Computed values

Within PBEsol, Zn6SeTe5 in P3m1 is found to have a computed smallest direct gap of 0.680 eV.